Simulation summary

At the PBE+D3(BJ) level, the SnMgO2(010) surface (P2_1/m, No. 11) (7.0 Å slab) shows an IP of 4.58 eV.